Relaxed structures from a DFT study of In on Ir's site at the 1/2⟨110⟩ 60° dislocation in Ir (Fm-3m)

They can include metastable forms and reference structures, such as a clean host or a free molecule. Learned potentials proposed many of the starting structures, and made any amorphous part.

The defect in the dipole's cell (InIr629), relaxed in PBEsol with the first 426 atoms held:
630
Lattice="41.2196 0 -0.6772 1.2199 26.5685 0.7014 0 0 8.1259" pbc="T T T"
Ir 24.336 1.26 -0.314
Ir 26.027 3.374 -0.24
Ir 32.51 5.323 -0.163
Ir 27.737 5.492 -0.171
Ir 22.82 5.698 -0.175
Ir 40.429 3.069 -0.131
Ir 37.247 5.254 -0.142
Ir 34.148 7.5 -0.118
Ir 38.822 7.468 -0.115
Ir 29.502 7.641 -0.119
Ir 24.94 7.872 -0.109
Ir 20.484 8.04 -0.073
Ir 35.735 9.694 -0.085
Ir 40.367 9.702 -0.11
Ir 31.114 9.81 -0.072
Ir 26.536 10.019 -0.053
Ir 16.011 7.983 0.024
Ir 21.998 10.23 -0.01
Ir 28.119 12.183 -0.007
Ir 23.564 12.403 0.025
Ir 17.475 10.246 0.074
Ir 19.005 12.484 0.07
Ir 25.146 14.57 0.064
Ir 15.953 14.682 0.139
Ir 20.551 14.695 0.09
Ir 22.118 16.889 0.12
Ir 12.946 10.178 0.213
Ir 14.444 12.432 0.158
Ir 11.351 14.57 0.23
Ir 23.715 19.074 0.159
Ir 11.497 7.925 0.259
Ir 9.859 12.287 0.304
Ir 23.893 25.694 0.313
Ir 8.376 9.992 0.387
Ir 5.27 12.09 0.448
Ir 6.76 14.384 0.36
Ir 2.274 7.549 0.544
Ir 6.922 7.704 0.468
Ir 3.773 9.811 0.503
Ir 2.463 0.949 0.604
Ir 3.997 3.19 0.607
Ir 0.762 5.301 0.563
Ir 5.506 5.436 0.586
Ir 0.671 11.952 0.553
Ir 7.292 1.122 0.678
Ir 8.803 3.365 0.669
Ir 10.305 5.602 0.677
Ir 12.145 1.304 0.775
Ir 17.028 1.386 0.948
Ir 13.699 3.519 0.879
Ir 21.9 1.357 1.022
Ir 18.641 3.585 1.041
Ir 23.597 3.489 1.104
Ir 15.245 5.711 1.092
Ir 34.88 5.274 1.2
Ir 39.614 5.263 1.228
Ir 30.131 5.398 1.186
Ir 25.317 5.599 1.183
Ir 20.22 5.746 1.175
Ir 36.484 7.469 1.239
Ir 41.159 7.496 1.235
Ir 31.819 7.558 1.235
Ir 27.206 7.746 1.238
Ir 18.258 8.008 1.315
Ir 22.705 7.995 1.259
Ir 33.421 9.737 1.276
Ir 38.051 9.682 1.26
Ir 28.818 9.905 1.289
Ir 24.265 10.141 1.319
Ir 19.733 10.259 1.379
Ir 25.842 12.299 1.363
Ir 21.284 12.469 1.398
Ir 22.851 14.649 1.43
Ir 5.482 23.209 1.39
Ir 6.988 25.452 1.382
Ir 13.752 7.978 1.495
Ir 15.216 10.219 1.49
Ir 16.726 12.467 1.462
Ir 13.652 14.636 1.533
Ir 18.251 14.704 1.465
Ir 24.428 16.827 1.468
Ir 15.171 16.891 1.512
Ir 19.802 16.921 1.481
Ir 12.038 19.034 1.535
Ir 16.707 19.131 1.51
Ir 21.382 19.122 1.511
Ir 8.789 21.141 1.481
Ir 13.537 21.285 1.504
Ir 18.272 21.353 1.531
Ir 10.291 23.387 1.456
Ir 15.081 23.522 1.514
Ir 11.82 25.629 1.454
Ir 12.154 12.372 1.579
Ir 9.054 14.484 1.645
Ir 10.546 16.768 1.584
Ir 7.398 18.868 1.626
Ir 23.007 21.306 1.554
Ir 24.653 23.467 1.613
Ir 19.867 23.557 1.579
Ir 16.652 25.742 1.564
Ir 21.483 25.749 1.647
Ir 9.222 7.81 1.74
Ir 10.664 10.097 1.656
Ir 7.565 12.187 1.735
Ir 5.95 16.577 1.71
Ir 6.079 9.893 1.807
Ir 4.466 14.286 1.794
Ir 1.602 3.119 1.934
Ir 3.131 5.362 1.928
Ir 4.603 7.618 1.871
Ir 1.461 9.747 1.895
Ir 2.972 12.011 1.86
Ir 4.875 1.031 1.997
Ir 6.399 3.274 1.99
Ir 7.892 5.521 1.958
Ir 9.719 1.218 2.072
Ir 11.224 3.461 2.081
Ir 14.583 1.353 2.225
Ir 19.468 1.397 2.347
Ir 16.165 3.555 2.34
Ir 12.782 5.647 2.277
Ir 24.336 1.26 2.395
Ir 21.138 3.581 2.435
Ir 26.027 3.374 2.469
Ir 32.51 5.323 2.546
Ir 27.737 5.492 2.538
Ir 17.706 5.741 2.507
Ir 22.82 5.698 2.534
Ir 40.429 3.069 2.577
Ir 37.247 5.254 2.567
Ir 34.148 7.5 2.59
Ir 38.822 7.468 2.594
Ir 29.502 7.641 2.589
Ir 24.94 7.872 2.6
Ir 20.484 8.04 2.636
Ir 35.735 9.694 2.624
Ir 40.367 9.702 2.598
Ir 31.114 9.81 2.636
Ir 16.011 7.983 2.732
Ir 26.536 10.019 2.656
Ir 21.998 10.23 2.698
Ir 28.119 12.183 2.702
Ir 23.564 12.403 2.733
Ir 4.559 25.355 2.693
Ir 17.475 10.246 2.783
Ir 19.005 12.484 2.778
Ir 25.146 14.57 2.772
Ir 15.953 14.682 2.848
Ir 20.551 14.695 2.799
Ir 17.486 16.921 2.847
Ir 22.118 16.889 2.828
Ir 6.395 21.055 2.807
Ir 11.166 21.22 2.848
Ir 7.888 23.301 2.78
Ir 12.688 23.464 2.837
Ir 9.407 25.544 2.772
Ir 12.946 10.178 2.922
Ir 14.444 12.432 2.867
Ir 11.351 14.57 2.938
Ir 12.857 16.839 2.896
Ir 9.711 18.96 2.923
Ir 14.371 19.093 2.871
Ir 19.045 19.142 2.863
Ir 23.715 19.074 2.867
Ir 15.905 21.333 2.87
Ir 20.639 21.343 2.898
Ir 17.475 23.554 2.904
Ir 14.233 25.7 2.857
Ir 11.497 7.925 2.968
Ir 9.859 12.287 3.013
Ir 8.244 16.68 2.993
Ir 22.258 23.529 2.953
Ir 23.893 25.694 3.022
Ir 19.07 25.762 2.969
Ir 8.376 9.992 3.096
Ir 6.76 14.384 3.069
Ir 5.106 18.754 3.079
Ir 6.922 7.704 3.177
Ir 3.773 9.811 3.212
Ir 5.27 12.09 3.156
Ir 2.463 0.949 3.312
Ir 3.997 3.19 3.316
Ir 0.762 5.301 3.272
Ir 5.506 5.436 3.295
Ir 2.274 7.549 3.253
Ir 0.671 11.952 3.262
Ir 7.292 1.122 3.386
Ir 8.803 3.365 3.377
Ir 10.305 5.602 3.386
Ir 12.145 1.304 3.484
Ir 13.699 3.519 3.587
Ir 17.028 1.386 3.657
Ir 21.9 1.357 3.731
Ir 18.641 3.585 3.749
Ir 23.597 3.489 3.813
Ir 15.245 5.711 3.801
Ir 34.88 5.274 3.908
Ir 39.614 5.263 3.937
Ir 30.131 5.398 3.894
Ir 25.317 5.599 3.892
Ir 20.22 5.746 3.883
Ir 36.484 7.469 3.947
Ir 41.159 7.496 3.944
Ir 31.819 7.558 3.943
Ir 27.206 7.746 3.947
Ir 18.258 8.008 4.023
Ir 22.705 7.995 3.968
Ir 33.421 9.737 3.985
Ir 38.051 9.682 3.968
Ir 28.818 9.905 3.998
Ir 24.265 10.141 4.028
Ir 19.733 10.259 4.088
Ir 25.842 12.299 4.071
Ir 21.284 12.469 4.106
Ir 22.851 14.649 4.139
Ir 5.482 23.209 4.098
Ir 6.988 25.452 4.091
Ir 13.752 7.978 4.203
Ir 15.216 10.219 4.199
Ir 16.726 12.467 4.17
Ir 13.652 14.636 4.241
Ir 18.251 14.704 4.174
Ir 24.428 16.827 4.177
Ir 15.171 16.891 4.221
Ir 19.802 16.921 4.19
Ir 12.038 19.034 4.244
Ir 16.707 19.132 4.218
Ir 21.382 19.122 4.219
Ir 8.789 21.141 4.19
Ir 13.537 21.285 4.213
Ir 18.272 21.353 4.239
Ir 10.291 23.387 4.164
Ir 15.081 23.522 4.222
Ir 11.82 25.629 4.163
Ir 12.154 12.372 4.288
Ir 10.546 16.768 4.292
Ir 7.398 18.868 4.335
Ir 23.007 21.306 4.263
Ir 24.653 23.467 4.322
Ir 19.867 23.557 4.287
Ir 16.652 25.742 4.273
Ir 9.222 7.81 4.449
Ir 10.664 10.097 4.365
Ir 7.565 12.187 4.444
Ir 9.054 14.484 4.353
Ir 5.95 16.577 4.419
Ir 21.483 25.749 4.355
Ir 6.079 9.893 4.516
Ir 4.466 14.286 4.503
Ir 1.602 3.119 4.642
Ir 3.131 5.362 4.637
Ir 4.603 7.618 4.579
Ir 1.461 9.747 4.604
Ir 2.972 12.011 4.569
Ir 4.875 1.031 4.705
Ir 6.399 3.274 4.699
Ir 7.892 5.521 4.667
Ir 9.719 1.218 4.78
Ir 11.224 3.461 4.79
Ir 14.583 1.353 4.933
Ir 16.165 3.555 5.048
Ir 12.782 5.647 4.985
Ir 24.336 1.26 5.103
Ir 19.468 1.397 5.056
Ir 21.138 3.581 5.144
Ir 26.027 3.374 5.178
Ir 27.737 5.492 5.246
Ir 17.706 5.741 5.216
Ir 22.82 5.698 5.243
Ir 40.429 3.069 5.286
Ir 32.51 5.323 5.254
Ir 37.247 5.254 5.275
Ir 34.148 7.5 5.299
Ir 38.822 7.468 5.302
Ir 29.502 7.641 5.298
Ir 24.94 7.872 5.308
Ir 20.484 8.04 5.344
Ir 35.735 9.694 5.333
Ir 40.367 9.702 5.307
Ir 31.114 9.81 5.345
Ir 16.011 7.983 5.441
Ir 26.536 10.019 5.365
Ir 21.998 10.23 5.407
Ir 28.119 12.183 5.411
Ir 23.564 12.403 5.442
Ir 4.559 25.355 5.402
Ir 17.475 10.246 5.492
Ir 19.005 12.484 5.487
Ir 25.146 14.57 5.481
Ir 20.551 14.695 5.508
Ir 22.118 16.889 5.537
Ir 6.395 21.055 5.516
Ir 7.888 23.301 5.489
Ir 12.688 23.464 5.546
Ir 9.407 25.544 5.481
Ir 12.946 10.178 5.63
Ir 14.444 12.432 5.576
Ir 11.351 14.57 5.647
Ir 15.953 14.682 5.556
Ir 12.857 16.839 5.605
Ir 17.486 16.921 5.556
Ir 9.711 18.96 5.631
Ir 14.371 19.093 5.58
Ir 19.045 19.142 5.572
Ir 23.715 19.074 5.576
Ir 11.166 21.22 5.557
Ir 15.905 21.333 5.579
Ir 20.639 21.343 5.607
Ir 17.475 23.554 5.613
Ir 14.233 25.7 5.565
Ir 11.497 7.925 5.676
Ir 9.859 12.287 5.722
Ir 8.244 16.68 5.702
Ir 22.258 23.529 5.662
Ir 23.893 25.694 5.73
Ir 19.07 25.762 5.678
Ir 8.376 9.992 5.804
Ir 6.76 14.384 5.778
Ir 5.106 18.754 5.788
Ir 6.922 7.704 5.885
Ir 3.773 9.811 5.921
Ir 5.27 12.09 5.865
Ir 2.463 0.949 6.021
Ir 3.997 3.19 6.024
Ir 0.762 5.301 5.981
Ir 5.506 5.436 6.003
Ir 2.274 7.549 5.961
Ir 0.671 11.952 5.971
Ir 7.292 1.122 6.095
Ir 8.803 3.365 6.086
Ir 10.305 5.602 6.094
Ir 12.145 1.304 6.192
Ir 13.699 3.519 6.296
Ir 17.028 1.386 6.366
Ir 21.9 1.357 6.439
Ir 23.597 3.489 6.521
Ir 18.641 3.585 6.458
Ir 15.245 5.711 6.509
Ir 34.88 5.274 6.617
Ir 39.614 5.263 6.645
Ir 30.131 5.398 6.603
Ir 25.317 5.599 6.6
Ir 20.22 5.746 6.592
Ir 36.484 7.469 6.656
Ir 41.159 7.496 6.652
Ir 31.819 7.558 6.652
Ir 27.206 7.746 6.655
Ir 18.258 8.008 6.732
Ir 22.705 7.995 6.677
Ir 33.421 9.737 6.694
Ir 38.051 9.682 6.677
Ir 28.818 9.905 6.707
Ir 24.265 10.141 6.737
Ir 19.733 10.259 6.796
Ir 25.842 12.299 6.78
Ir 21.284 12.469 6.815
Ir 22.851 14.649 6.848
Ir 5.482 23.209 6.807
Ir 6.988 25.452 6.799
Ir 13.752 7.978 6.912
Ir 15.216 10.219 6.908
Ir 16.726 12.467 6.879
Ir 18.251 14.704 6.882
Ir 24.428 16.827 6.886
Ir 15.171 16.891 6.929
Ir 19.802 16.921 6.899
Ir 16.707 19.132 6.927
Ir 21.382 19.122 6.928
Ir 8.789 21.141 6.899
Ir 13.537 21.285 6.922
Ir 18.272 21.353 6.948
Ir 10.291 23.387 6.873
Ir 15.081 23.522 6.931
Ir 11.82 25.629 6.871
Ir 12.154 12.372 6.997
Ir 13.652 14.636 6.95
Ir 10.546 16.768 7.001
Ir 7.398 18.868 7.043
Ir 12.038 19.034 6.952
Ir 23.007 21.306 6.971
Ir 24.653 23.467 7.03
Ir 19.867 23.557 6.996
Ir 16.652 25.742 6.982
Ir 10.664 10.097 7.074
Ir 9.054 14.484 7.062
Ir 5.95 16.577 7.128
Ir 21.483 25.749 7.064
Ir 9.222 7.81 7.158
Ir 6.079 9.893 7.224
Ir 7.565 12.187 7.153
Ir 4.466 14.286 7.211
Ir 3.131 5.362 7.346
Ir 4.603 7.618 7.288
Ir 1.461 9.747 7.313
Ir 2.972 12.011 7.277
Ir 4.875 1.031 7.414
Ir 1.602 3.119 7.351
Ir 6.399 3.274 7.407
Ir 7.892 5.521 7.376
Ir 9.719 1.218 7.489
Ir 11.224 3.461 7.498
Ir 14.583 1.353 7.642
Ir 12.782 5.647 7.694
Ir 19.468 1.397 7.765
Ir 16.165 3.555 7.757
Ir 21.138 3.581 7.852
Ir 17.706 5.741 7.925
Ir 4.559 25.355 8.11
Ir 6.395 21.055 8.225
Ir 7.888 23.301 8.198
Ir 9.407 25.544 8.19
Ir 12.857 16.839 8.313
Ir 17.486 16.921 8.265
Ir 9.711 18.96 8.34
Ir 14.371 19.093 8.289
Ir 19.045 19.142 8.28
Ir 11.166 21.22 8.266
Ir 15.905 21.333 8.287
Ir 20.639 21.343 8.316
Ir 12.688 23.464 8.254
Ir 17.475 23.554 8.321
Ir 14.233 25.7 8.274
Ir 8.244 16.68 8.411
Ir 22.258 23.529 8.371
Ir 19.07 25.762 8.387
Ir 5.106 18.754 8.497
Ir 34.019 0.868 -0.256
Ir 29.189 1.042 -0.291
Ir 38.848 0.855 -0.186
Ir 35.644 3.056 -0.19
Ir 30.856 3.169 -0.222
Ir 37.292 11.898 -0.065
Ir 38.824 14.13 -0.056
Ir 40.338 16.373 -0.079
Ir 41.806 18.621 -0.065
Ir 32.691 11.982 -0.033
Ir 34.265 14.152 0.001
Ir 29.708 14.353 0.036
Ir 35.822 16.35 0.026
Ir 31.284 16.507 0.079
Ir 26.728 16.741 0.107
Ir 37.315 18.599 0.088
Ir 32.877 18.653 0.135
Ir 28.342 18.903 0.156
In 35.217 20.868 0.207
Ir 30.143 21.056 0.212
Ir 25.378 21.24 0.207
Ir 40.265 20.882 0.286
Ir 31.908 23.159 0.286
Ir 27.052 23.382 0.27
Ir 28.728 25.502 0.339
Ir 3.665 16.476 0.443
Ir 36.931 23.054 0.362
Ir 38.507 25.237 0.442
Ir 33.593 25.278 0.367
Ir 2.172 14.209 0.514
Ir 41.797 23.077 0.483
Ir 36.429 0.844 1.128
Ir 31.608 0.944 1.077
Ir 26.764 1.153 1.053
Ir 33.253 3.096 1.146
Ir 28.448 3.266 1.123
Ir 38.035 3.049 1.19
Ir 34.992 11.921 1.307
Ir 39.591 11.913 1.265
Ir 30.399 12.071 1.334
Ir 36.547 14.112 1.33
Ir 41.104 14.159 1.253
Ir 38.079 16.352 1.335
Ir 3.973 20.987 1.339
Ir 2.137 25.283 1.275
Ir 31.983 14.232 1.373
Ir 27.429 14.465 1.405
Ir 33.55 16.386 1.41
Ir 39.551 18.611 1.39
Ir 29.014 16.633 1.45
Ir 35.089 18.518 1.483
Ir 30.626 18.794 1.505
Ir 26.036 19 1.513
Ir 32.507 20.924 1.582
Ir 37.87 20.858 1.613
Ir 27.754 21.153 1.564
Ir 29.462 23.28 1.632
Ir 34.305 23.079 1.692
Ir 31.155 25.389 1.707
Ir 26.307 25.606 1.683
Ir 2.839 18.653 1.848
Ir 39.344 23.052 1.763
Ir 36.03 25.211 1.751
Ir 0.054 0.892 1.908
Ir 1.386 16.407 1.882
Ir 40.924 25.25 1.859
Ir 29.187 1.045 2.417
Ir 1.502 20.937 2.445
Ir 34.022 0.871 2.452
Ir 38.851 0.857 2.526
Ir 35.643 3.056 2.519
Ir 30.855 3.17 2.488
Ir 37.294 11.897 2.644
Ir 40.339 16.375 2.63
Ir 41.807 18.619 2.641
Ir 32.691 11.98 2.676
Ir 34.263 14.146 2.709
Ir 38.824 14.13 2.654
Ir 29.708 14.352 2.744
Ir 35.826 16.322 2.734
Ir 3.053 23.12 2.668
Ir 31.287 16.512 2.788
Ir 26.726 16.739 2.816
Ir 32.87 18.649 2.845
Ir 37.306 18.592 2.794
Ir 28.339 18.901 2.863
Ir 35.204 20.864 2.943
Ir 30.127 21.052 2.933
Ir 25.372 21.24 2.917
Ir 40.287 20.887 3.001
Ir 36.828 22.999 3.048
Ir 31.883 23.158 3.001
Ir 27.047 23.382 2.978
Ir 28.728 25.502 3.047
Ir 38.468 25.21 3.149
Ir 33.588 25.286 3.087
Ir 2.172 14.209 3.223
Ir 3.664 16.477 3.152
Ir 41.802 23.085 3.19
Ir 36.432 0.843 3.835
Ir 31.613 0.932 3.786
Ir 26.763 1.153 3.762
Ir 28.447 3.265 3.831
Ir 38.033 3.049 3.899
Ir 33.25 3.097 3.855
Ir 34.992 11.921 4.016
Ir 39.591 11.913 3.973
Ir 30.4 12.072 4.043
Ir 36.545 14.125 4.041
Ir 41.105 14.157 3.96
Ir 38.085 16.355 4.042
Ir 2.138 25.284 3.983
Ir 31.983 14.237 4.082
Ir 27.43 14.467 4.114
Ir 33.555 16.392 4.118
Ir 39.553 18.614 4.097
Ir 3.973 20.985 4.05
Ir 29.014 16.632 4.159
Ir 35.092 18.551 4.172
Ir 30.619 18.787 4.212
Ir 26.036 19 4.222
Ir 32.625 20.937 4.277
Ir 37.81 20.863 4.3
Ir 27.758 21.154 4.273
Ir 29.459 23.282 4.341
Ir 34.352 23.032 4.378
Ir 31.147 25.392 4.414
Ir 26.307 25.606 4.391
Ir 39.344 23.044 4.468
Ir 36.034 25.211 4.463
Ir 0.052 0.891 4.616
Ir 1.386 16.407 4.591
Ir 2.841 18.653 4.556
Ir 40.918 25.247 4.566
Ir 29.187 1.045 5.128
Ir 34.024 0.871 5.162
Ir 38.85 0.857 5.232
Ir 35.643 3.056 5.228
Ir 30.854 3.171 5.194
Ir 1.489 20.939 5.15
Ir 40.34 16.373 5.338
Ir 41.81 18.616 5.35
Ir 37.293 11.898 5.351
Ir 32.691 11.98 5.384
Ir 34.263 14.147 5.419
Ir 38.824 14.131 5.361
Ir 35.827 16.326 5.436
Ir 3.057 23.119 5.375
Ir 29.708 14.352 5.453
Ir 31.287 16.51 5.497
Ir 26.727 16.74 5.525
Ir 37.304 18.595 5.508
Ir 32.866 18.648 5.553
Ir 28.34 18.901 5.574
Ir 35.26 20.842 5.602
Ir 30.128 21.051 5.617
Ir 25.373 21.239 5.622
Ir 40.293 20.883 5.703
Ir 31.892 23.159 5.699
Ir 27.047 23.382 5.687
Ir 36.836 23.001 5.779
Ir 33.585 25.291 5.782
Ir 28.729 25.501 5.756
Ir 2.172 14.21 5.932
Ir 3.664 16.476 5.86
Ir 41.805 23.084 5.901
Ir 38.469 25.213 5.855
Ir 36.429 0.844 6.542
Ir 31.606 0.947 6.496
Ir 26.764 1.152 6.47
Ir 28.447 3.267 6.54
Ir 38.035 3.049 6.607
Ir 33.253 3.096 6.563
Ir 34.991 11.921 6.725
Ir 39.59 11.913 6.682
Ir 36.547 14.112 6.75
Ir 41.104 14.158 6.669
Ir 2.139 25.285 6.691
Ir 30.399 12.071 6.75
Ir 31.982 14.232 6.791
Ir 27.429 14.465 6.823
Ir 33.55 16.386 6.827
Ir 38.08 16.354 6.751
Ir 35.087 18.508 6.849
Ir 39.554 18.611 6.8
Ir 3.976 20.986 6.758
Ir 29.013 16.633 6.867
Ir 30.625 18.796 6.922
Ir 26.036 19 6.93
Ir 32.498 20.918 6.972
Ir 37.865 20.853 6.987
Ir 27.752 21.153 6.982
Ir 29.46 23.28 7.049
Ir 34.312 23.073 7.067
Ir 31.154 25.388 7.122
Ir 26.307 25.606 7.1
Ir 39.348 23.051 7.171
Ir 36.028 25.206 7.172
Ir 0.054 0.893 7.325
Ir 1.386 16.408 7.301
Ir 2.839 18.653 7.265
Ir 40.928 25.249 7.272
Ir 1.497 20.936 7.859
Ir 3.048 23.119 8.082
